At the HSE06 ΔSCF on r²SCAN+rVV10 geometries level, an F atom (bonded to Si of the surface) of reacted NF3 (split into CH3F2N (with CH3 from the slab, with no bond to the surface) and F (on Si)) on a-SiO₂ (4.1 Si-CH₃/nm²) (adsorbed at a surface density of 0.69 × 10¹⁴ per cm²) (remark: its lab check passed, but had no case like this; one small patch, and a learned potential made the glass; other products may be lower) shows a F 1s core-electron binding energy (CEBE) from the adsorbate-free substrate's vacuum level on a scale anchored to one measured line of 691.86 eV.